| Crystal | Space group | System | Functional | Remark | Result | measured |
|---|---|---|---|---|---|---|
| modified-fluorite ruthenium oxide | - | Cu replacing Ru (Cu_Ru), 1-in-8 replacement | AM05 | - | near-Fermi-level density of states (DOS, window half-width ≈ 0.4 eV) 0.598 states/eV per atom | - |
| Mg4Zr5 | #139 | (1 0 0) surface, 4.7 Å slab | vdW-DF3-opt1 | - | near-Fermi-level density of states (DOS, window half-width ≈ 0.2 eV) 1.417 states/eV per atom | - |
| Sc2RuIn | P4/mmm | (110) surface, 6.9 Å film | PBEsol | - | near-Fermi-level density of states (DOS, window half-width ≈ 0.2 eV) 0.906 states/eV per atom | - |
| Mo5S3Se7 | Cm | - | r2SCAN | doubtful | CBM effective mass 0.64 m0 | - |
| Fe2MnSnN | #123 | Ga replacing Sn (Ga_Sn), 25% Ga doping | HSE06 | - | maximum site-projected spin moment 3.258 Bohr magnetons | - |
| SrSn2Se3 | #164 | (10-10) surface, 3.7 Å slab | WC | - | electron affinity χ 4.09 eV | - |
| LaScHfPt2 | #22 | - | optB88-vdW | - | mean atomic volume 23.1 Å³/atom | - |
| Fr4Na3AgS4 | #12 | - | HSE06 | - | calculated band gap 2.27 eV | - |
| In3Ga4Sb7 | I-4m2 | neutral Sb vacancy (site 2 of 4), 28-atom cell | r2SCAN | - | avg. 1NN radial relaxation around the defect (+ outward, − inward) -0.239 angstrom; largest displacement magnitude among host-lattice atoms 0.877 angstrom | - |
| MgHgTe2 | #122 | (1 1 0) surface, 6.8 Å slab | N12 | - | electron affinity χ 3.50 eV | - |
| Y5PdIn4 | #123 | (1 1 0) surface, 5.0 Å slab | PBEsol | - | surface energy γ 1.01 J/m^2 | - |
| TaW2 | I4/mmm | V substituting for W, 1 in 18 | HSE06 | - | near-Fermi-level density of states (DOS, window half-width ≈ 0.4 eV) 0.449 states/eV per atom | - |
| Ba5SnS6 | #12 | (0 1 0) surface, 13.3 Å slab | r²SCAN+SOC | - | calculated lowest direct bandgap 2.329 eV | - |
| Ti6InBi | #200 | neutral Bi on the Ti site (Bi_Ti), 32-atom supercell, elemental reference states | PBEsol | - | defect formation enthalpy ΔH_f 0.69 eV | - |
| RbVBr3 | #194 | (10-10) surface, 12.7 Å slab | r2SCAN | - | maximum site-projected spin moment 2.660 Bohr magnetons | - |
| YNi2Sb2 | #129 | (1 0 0) surface, 4.4 Å slab | r2SCAN | - | avg. NN distance r_NN 2.571 angstrom; distance between the top and bottom atomic planes of the slab 3.122 angstrom; minimum distance between any two atoms 2.523 angstrom | - |
| HfTiTe4 | #10 | - | r2SCAN | doubtful: it includes the strain energy of another functional's geometry | formation energy -0.89 eV/atom | - |
| zinc(II) selenide | #160 | - | r2SCAN | - | formation energy -0.84 eV/atom | ZnSe (α, F-43m): formation enthalpy = -164.5 kJ/mol (298.15 K, vapour pressure) |
| Cd6S2Se3Te | #157 | - | PBEsol | - | CBM effective mass 0.07 m0 | - |
| V2NiCu | #123 | (1 1 0) surface, 5.3 Å slab | LDA | doubtful: it includes the strain energy of another functional's geometry | surface energy γ 2.82 J/m^2 | - |
| HBiSe2O6 | #9 | free-standing 2D crystal, 3 monolayers | HSE06+D3 | - | calculated band gap 4.34 eV | - |
| Ti4CuGaN2 | #187 | Co replacing Cu (Co_Cu), 1-in-4 replacement | r2SCAN | - | near-Fermi-level density of states (DOS, window half-width ≈ 0.4 eV) 0.557 states/eV per atom | - |
| Sn5Ge11 | #115 | - | PBEsol | - | calculated energy separation between the highest filled and lowest empty states 0.000 eV | - |
| WMoS3Se | #10 | free-standing 2D crystal, 2 monolayers | LDA | - | direction-averaged hole mass m_h (harmonic mean) 1.397 m0 | - |